DFT results

tin triphosphide (space group R-3m), at p = 2 GPa
functional: DFT (PBE)
wavenumber of the lowest-lying optical phonon at the Brillouin zone centre (negative if imaginary): 69.15 cm^-1

ZnGeCl6, isolated sheet
functional: DFT (PBEsol)
wavenumber of the lowest-lying optical phonon at the Brillouin zone centre (negative if imaginary): 70.02 cm^-1

NbNi2In (space group P4/mmm)
functional: PET-OMat-S (machine-learned potential)
wavenumber of the lowest-lying optical phonon at the Brillouin zone centre (negative if imaginary): 94.37 cm^-1

InGaSb2 (space group P3m1)
functional: r2SCAN+rVV10
wavenumber of the lowest-lying optical phonon at the Brillouin zone centre (negative if imaginary): 32.76 cm^-1

Pr3CdC (space group Pm-3m)
functional: SevenNet-l3i5 (machine-learned potential)
wavenumber of the lowest-lying optical phonon at the Brillouin zone centre (negative if imaginary): 56.13 cm^-1

ordered Hf0.5Zr0.5N (space group P4/mmm), +1.6% biaxial strain parallel to (001)
functional: DFT (PBE)
wavenumber of the lowest-lying optical phonon at the Brillouin zone centre (negative if imaginary): 166.6 cm^-1

α-GeTe (space group R3m), -1% biaxial strain in the (11-20) plane
functional: DFT (PBEsol)
wavenumber of the lowest-lying optical phonon at the Brillouin zone centre (negative if imaginary): 68.77 cm^-1

ordered MoSe1.5Te0.5 (space group P3m1), +1.5% biaxial strain in (0001), no Poisson relaxation
functional: PBE+D3(BJ)
wavenumber of the lowest-lying optical phonon at the Brillouin zone centre (negative if imaginary): 28.12 cm^-1

Cd2HgS2Se (space group P3m1), +0.8% biaxial strain parallel to (0001)
functional: Stillinger-Weber (force field)
wavenumber of the lowest-lying optical phonon at the Brillouin zone centre (negative if imaginary): 54.70 cm^-1

GaIn2AsSb2 (space group Imm2)
functional: PET-OMat-S (machine-learned potential)
wavenumber of the lowest-lying optical phonon at the Brillouin zone centre (negative if imaginary): 41.83 cm^-1

TiSi4C5 (space group P3m1)
functional: PET-OMat-S (machine-learned potential)
wavenumber of the lowest-lying optical phonon at the Brillouin zone centre (negative if imaginary): 96.05 cm^-1

MgCd2PAs (space group P3m1), +3.6% uniaxial strain along [11-20], other dimensions held
functional: MACE-MPA-0 (machine-learned potential)
wavenumber of the lowest-lying optical phonon at the Brillouin zone centre (negative if imaginary): 39.53 cm^-1

Sc2O2Te (space group I4/mmm)
functional: DFT (PBEsol)
wavenumber of the lowest-lying optical phonon at the Brillouin zone centre (negative if imaginary): 65.17 cm^-1

La2PdTi3O10 (space group I-4m2)
functional: SevenNet-0 (machine-learned potential)
wavenumber of the lowest-lying optical phonon at the Brillouin zone centre (negative if imaginary): 47.06 cm^-1

NbBi (space group I41md)
functional: LAK
wavenumber of the lowest-lying optical phonon at the Brillouin zone centre (negative if imaginary): 72.27 cm^-1

TiMoCoPt (space group F-43m)
functional: EAM (force field)
remark: not the ground state
wavenumber of the lowest-lying optical phonon at the Brillouin zone centre (negative if imaginary): 150.8 cm^-1

V3GeS4O (space group P-6m2)
functional: CHGNet 0.3.0 (machine-learned potential)
wavenumber of the lowest-lying optical phonon at the Brillouin zone centre (negative if imaginary): 100.3 cm^-1

YTlTe2 (space group I4/mcm)
functional: DFT (PBEsol)
wavenumber of the lowest-lying optical phonon at the Brillouin zone centre (negative if imaginary): 28.22 cm^-1

ordered AlP0.5As0.5 (space group R3m), +2.4% biaxial strain parallel to (0001)
functional: GFN1-xTB (tight binding)
wavenumber of the lowest-lying optical phonon at the Brillouin zone centre (negative if imaginary): 69.30 cm^-1

SnSSe, isolated sheet, same cell size and shape as WSSe
functional: PET-OMAD-S (machine-learned potential)
wavenumber of the lowest-lying optical phonon at the Brillouin zone centre (negative if imaginary): 75.48 cm^-1

Mg4S2SeTe (space group P3m1)
functional: PET-OMat-S (machine-learned potential)
wavenumber of the lowest-lying optical phonon at the Brillouin zone centre (negative if imaginary): 36.80 cm^-1

Ga2NAs (space group P-4m2), +1.12% shear strain between [100] and [001]
functional: PET-OMAD-S (machine-learned potential)
wavenumber of the lowest-lying optical phonon at the Brillouin zone centre (negative if imaginary): 110.0 cm^-1

ordered In0.75Ga0.25P (space group P-4m2), -1.6% biaxial strain parallel to (001)
functional: DFT (PBE)
wavenumber of the lowest-lying optical phonon at the Brillouin zone centre (negative if imaginary): 56.83 cm^-1

ordered Si0.5Ge0.5 (space group P-3m1), +1.6% biaxial strain parallel to (11-20)
functional: PET-OMat-S (machine-learned potential)
wavenumber of the lowest-lying optical phonon at the Brillouin zone centre (negative if imaginary): 85.51 cm^-1